First-principles data

At the LAK on r²SCAN geometries level, a Ga atom (bonded to 4 O at 1.79 to 1.89 Å) in amorphous InGaZnO4 cooled from the melt at 3 K/ps (undefected host, quenched structure no. 4) (remark: such values missed their lab check; a learned potential made the glass) shows a ⁷¹Ga C_Q of -14.8 MHz.